When the reaction Ge-Ge + HCl → Ge-Cl + H-Ge of one molecule with one Ge-Ge bond in amorphous GeSe network (for a typical Ge–Ge bond of 2.47 Å, with 2 Se and 2 Ge neighbors on the attacked atom and 2 Se and 2 Ge on the leaving atom, whose other bonds make angles of 91°, 102° and 151° with this bond) is calculated with PBE0-D3(BJ) on r²SCAN+rVV10 geometries (remark: a learned potential made the glass), the calculated gap of the cell at Γ (before the molecule comes) is 1.97 eV, the calculated gap of the cell at Γ (with the molecule beside it, before it reacts) is 1.97 eV and the calculated gap of the cell at Γ (in the product) is 1.85 eV.

We ran PBE0-D3(BJ) on r²SCAN+rVV10 geometries on the reaction Zn-O + H2 → Zn-H + H-O of one molecule with one Zn-O bond in amorphous ZnSnO₃ network (at a representative 2.06 Å Zn–O bond, with the attacked Zn coordinated by 5 O, and the leaving O by 2 Sn and 2 Zn at 104°, 109° and 110° to that bond) (remark: a learned potential made the glass) and found that its calculated gap of the cell at Γ (before the molecule comes) is 3.16 eV and its calculated gap of the cell at Γ (with the molecule beside it, before it reacts) is 3.19 eV.

When the reaction Si-CH3 + HBr → Si-Br + CH4 of one molecule with one Si-CH3 bond in organosilica glass (SiCOH) with Si:CH3 = 3:1 (model composition Si₃₀C₁₀O₅₅H₃₀) (one typical bond, r = 1.83 Å, θ(Si–C–X) = 109°/111°/112°, nearest neighbors of attacked Si: 3 O and 1 C, of leaving C: 3 H and 1 Si) is calculated with PBE0-D3(BJ) on r²SCAN+rVV10 geometries (remark: the glass is a bond-switching model), the calculated gap of the cell at Γ (before the molecule comes) is 7.95 eV, the calculated gap of the cell at Γ (with the molecule beside it, before it reacts) is 7.39 eV, the calculated gap of the cell at Γ (at the transition state) is 5.68 eV and the calculated gap of the cell at Γ (in the product) is 7.68 eV.

When the reaction Si-O + H2 → Si-H + H-O of one molecule with one Si-O bond in amorphous La2Si2O7 (at one 1.61 Å bond picked as typical, with the attacked Si bonded to 4 O, and the leaving O to 1 Si and 2 La at angles of 100° and 143° to the bond) is calculated with PBE0-D3(BJ) on r²SCAN+rVV10 geometries (remark: a learned potential made the glass), the calculated gap of the cell at Γ (before the molecule comes) is 6.59 eV and the calculated gap of the cell at Γ (with the molecule beside it, before it reacts) is 6.61 eV.

When the reaction P=O + H2 → P(H)-OH of one molecule with one P=O bond in borophosphosilicate glass with three B and two P to 14 Si (modelled as Si28B6P4O75) (at one 1.46 Å bond picked for a low transition state, with the attacked P bonded to O at 1.46, O at 1.56, O at 1.57 and O at 1.58 Å, and the double bond's O to 1 P) is calculated with PBE0-D3(BJ) on r²SCAN+rVV10 geometries (remark: the glass is a bond-switching model), the calculated gap of the cell at Γ (before the molecule comes) is 7.63 eV, the calculated gap of the cell at Γ (with the molecule beside it, before it reacts) is 7.76 eV and the calculated gap of the cell at Γ (in the product) is 7.38 eV.

When the reaction Sr-O + NH3 → Sr-NH2 + H-O of one molecule with one Sr-O bond in amorphous SrTiO3 (at one 2.54 Å bond picked for a low transition state, with the attacked Sr bonded to 6 O, and the leaving O to 1 Ti and 3 Sr at angles of 98°, 109° and 133° to the bond) is calculated with r²SCAN+rVV10 (remark: a learned potential made the glass), the calculated gap of the cell at Γ (before the molecule comes) is 3.64 eV and the calculated gap of the cell at Γ (with the molecule beside it, before it reacts) is 3.56 eV.

We ran PBE0-D3(BJ) on r²SCAN+rVV10 geometries on the reaction Ta-N + HBr → Ta-Br + H-N of one molecule with one Ta-N bond in amorphous Ta₃N₅ network (for a single typical 2.04 Å bond, target Ta 5-fold coordinated by N, leaving N 4-fold by Ta at 97°, 98° and 140° to the bond) (remark: a learned potential made the glass) and found that its calculated gap of the cell at Γ (before the molecule comes) is 2.97 eV.

When the reaction Si-N + H2 → Si-H + H-N of one molecule with one Si-N bond in hydrogenated amorphous silicon carbonitride (SiCN:H) with 21% H (modelled as Si46N32C26H28) (at one 1.74 Å bond picked as typical, with the attacked Si bonded to 2 N and 2 C, and the leaving N to 3 Si at angles of 90° and 129° to the bond) is calculated with PBE0-D3(BJ) on r²SCAN+rVV10 geometries (remark: the glass is a bond-switching model; this glass's gap and easiest reactions may be those of defects; the attacked bond doesn't fully break), the calculated gap of the cell at Γ (in the product) is 3.23 eV.

When the reaction Si-H + HBr → Si-Br + H2 of one molecule with one Si-H bond in silicon-rich hydrogenated amorphous silicon nitride (SiN:H) with 13% H (modelled as Si52N56H16) (at one 1.48 Å bond picked as typical, with the attacked Si bonded to 1 H, 2 N and 1 Si, and the leaving H to 1 Si) is calculated with PBE0-D3(BJ) on r²SCAN+rVV10 geometries (remark: the glass is a bond-switching model; the highest of 3 saddles; a higher saddle may lie on the way), the calculated gap of the cell at Γ (at the transition state) is 4.22 eV.

We ran PBE0-D3(BJ) on r²SCAN+rVV10 geometries on the reaction Mg-O + NH3 → Mg-NH2 + H-O of one molecule with one Mg-O bond in amorphous MgSiO3 (at one 1.91 Å bond picked for a low transition state, with the attacked Mg bonded to 5 O, and the leaving O to 1 Si and 2 Mg at angles of 88° and 170° to the bond) (remark: a learned potential made the glass; the attacked bond doesn't fully break) and found that its calculated gap of the cell at Γ (at the transition state) is 6.43 eV and its calculated gap of the cell at Γ (in the product) is 6.37 eV.

We ran PBE0-D3(BJ) on r²SCAN+rVV10 geometries on the reaction Zn-O + NH3 → Zn-NH2 + H-O of one molecule with one Zn-O bond in amorphous Zn₂SiO₄ network (for one 1.94 Å Zn–O linkage taken as typical, its attacked Zn having 4 bonds to O and its outgoing O having 1 to Si and 2 to Zn, at 106° and 113° to the linkage) (remark: a learned potential made the glass; the attacked bond doesn't fully break) and found that its calculated gap of the cell at Γ (at the transition state) is 4.69 eV and its calculated gap of the cell at Γ (in the product) is 4.14 eV.

We ran PBE0-D3(BJ) on r²SCAN+rVV10 geometries on the reaction Sc-O + HF → Sc-F + H-O of one molecule with one Sc-O bond in amorphous Sc2O3 (at one 2.06 Å bond picked for a low transition state, with the attacked Sc bonded to 6 O, and the leaving O to 4 Sc at angles of 98°, 103° and 145° to the bond) (remark: a learned potential made the glass; the molecule falls apart with no barrier; the attacked bond doesn't fully break) and found that its calculated gap of the cell at Γ (in the product) is 5.94 eV.

When the reaction As-As + HCl → As-Cl + H-As of one molecule with one As-As bond in amorphous As₂Se₃ network (representative site, As–As bond 2.52 Å, attacked As bound to 2 Se and 1 As, leaving As bound to 2 Se and 1 As at 93° and 106° to the bond) is calculated with PBE0-D3(BJ) on r²SCAN+rVV10 geometries (remark: a learned potential made the glass; the highest of 4 saddles), the calculated gap of the cell at Γ (at the transition state) is 1.81 eV.

When the reaction Al-O + NH3 → Al-NH2 + H-O of one molecule with one Al-O bond in amorphous Al₃O₃N network (at one 1.78 Å bond picked for a low transition state and for a low product, with the attacked Al bonded to 4 O and 1 N, and the leaving O to 3 Al at angles of 131° and 134° to the bond) is calculated with PBE0-D3(BJ) on r²SCAN+rVV10 geometries (remark: a learned potential made the glass), the calculated gap of the cell at Γ (before the molecule comes) is 5.47 eV and the calculated gap of the cell at Γ (with the molecule beside it, before it reacts) is 5.54 eV.

We ran PBE0-D3(BJ) on r²SCAN+rVV10 geometries on the reaction Si-O + H2S → Si-SH + H-O of one molecule with one Si-O bond in low-k organosilicate glass (SiCOH) with a 1:1 CH3:Si ratio (Si₂₂C₂₂O₃₃H₆₆ supercell) (attack on Si bonded to 3 O and 1 C, cleaving one typical 1.63 Å bond to O that bridges 2 Si at 133°) (remark: the glass is a bond-switching model) and found that its calculated gap of the cell at Γ (before the molecule comes) is 7.60 eV, its calculated gap of the cell at Γ (with the molecule beside it, before it reacts) is 6.49 eV, its calculated gap of the cell at Γ (at the transition state) is 6.23 eV and its calculated gap of the cell at Γ (in the product) is 6.99 eV.

When the reaction C=C + HBr → C(Br)-CH of one molecule with one C=C bond in a-C:H (36 at.% H, C₉₆H₅₄) (at one 1.34 Å bond picked for a low transition state, with the attacked C bonded to 3 C, and the double bond's other C to 1 H and 2 C at angles of 119° and 126° to the bond) is calculated with r²SCAN+rVV10 (remark: the glass is a bond-switching model), the calculated gap of the cell at Γ (before the molecule comes) is 2.74 eV, the calculated gap of the cell at Γ (with the molecule beside it, before it reacts) is 2.76 eV, the calculated gap of the cell at Γ (at the transition state) is 0.70 eV and the calculated gap of the cell at Γ (in the product) is 2.54 eV.

When the reaction Si-O + HF → Si-F + H-O of one molecule with one Si-O bond in amorphous Y₂Si₂O₇ network (single typical site: bond length 1.67 Å, Si under attack with 4 O neighbors, departing O with 2 Si neighbors and a bond angle of 123°) is calculated with PBE0-D3(BJ) on r²SCAN+rVV10 geometries (remark: a learned potential made the glass), the calculated gap of the cell at Γ (before the molecule comes) is 6.87 eV, the calculated gap of the cell at Γ (with the molecule beside it, before it reacts) is 6.86 eV and the calculated gap of the cell at Γ (in the product) is 6.78 eV.

We ran r²SCAN+rVV10 on the reaction Zr-O + NH3 → Zr-NH2 + H-O of one molecule with one Zr-O bond in amorphous Zr₂Al₂O₇ network (one Zr–O bond (2.17 Å, chosen for a low saddle-point energy), Zr under attack 7-fold coordinated by O, leaving O shared by 1 Al and 2 Zr at 99° and 138° to the bond) (remark: a learned potential made the glass; the attacked bond doesn't fully break) and found that its calculated gap of the cell at Γ (at the transition state) is 3.59 eV and its calculated gap of the cell at Γ (in the product) is 3.67 eV.

We ran r²SCAN+rVV10 on the reaction W-O + H2 → W-H + H-O of one molecule with one W-O bond in amorphous WO₃ network (single typical site: bond length 2.02 Å, W under attack with 5 O neighbors, departing O with 2 W neighbors and a bond angle of 170°) (remark: a learned potential made the glass; its cells are open ones, with large voids; reducing the cations instead may be far more favourable; the attacked bond doesn't fully break) and found that its calculated gap of the cell at Γ (at the transition state) is 1.61 eV and its calculated gap of the cell at Γ (in the product) is 2.44 eV.

We ran r²SCAN+rVV10 on the reaction La-O + CH3OH → La-OCH3 + H-O of one molecule with one La-O bond in amorphous LaAlO₃ network (for one 2.33 Å La–O linkage taken as typical, its attacked La having 7 bonds to O and its outgoing O having 1 to Al and 2 to La, at 98° and 131° to the linkage) (remark: a learned potential made the glass; the attacked bond doesn't fully break; a higher saddle may lie on the way) and found that its calculated gap of the cell at Γ (at the transition state) is 4.05 eV.

We ran r²SCAN+rVV10 on the reaction Ta-O + HCl → Ta-Cl + H-O of one molecule with one Ta-O bond in amorphous Ta₂O₅ network (breaking one 2.01 Å bond, chosen for its low saddle-point energy, between an attacked Ta with 5 O ligands and a leaving O linking 3 Ta at 100° and 141° to the bond) (remark: a learned potential made the glass) and found that its calculated gap of the cell at Γ (before the molecule comes) is 3.70 eV and its calculated gap of the cell at Γ (with the molecule beside it, before it reacts) is 3.64 eV.

When the reaction Ge-Se + H2O → Ge-OH + H-Se of one molecule with one Ge-Se bond in amorphous GeSe₂ network (single typical site: bond length 2.4 Å, Ge under attack with 4 Se neighbors, departing Se with 2 Ge neighbors and a bond angle of 101°) is calculated with r²SCAN+rVV10 (remark: a learned potential made the glass; the highest of 2 saddles), the calculated gap of the cell at Γ (at the transition state) is 0.94 eV.

When the reaction Si-Si + H2S → Si-SH + H-Si of one molecule with one Si-Si bond in amorphous H₁₂Si₁₀₈ (a-Si:H, 10 at.% H) (one bond picked for low ETS, r = 2.35 Å, attacked Si coordination: 4 Si, leaving Si coordination: 4 Si at 99°/104°/119° to the bond) is calculated with PBE0-D3(BJ) on r²SCAN+rVV10 geometries (remark: a learned potential made the glass; the highest of 2 saddles), the calculated gap of the cell at Γ (at the transition state) is 2.04 eV.

When the reaction Ca-O + HF → Ca-F + H-O of one molecule with one Ca-O bond in amorphous CaMgSi₂O₆ network (at one 2.45 Å bond picked for a low product, with the attacked Ca bonded to 5 O, and the leaving O to 1 Si, 1 Mg and 1 Ca at angles of 98° and 137° to the bond) is calculated with PBE0-D3(BJ) on r²SCAN+rVV10 geometries (remark: a learned potential made the glass), the calculated gap of the cell at Γ (before the molecule comes) is 6.69 eV.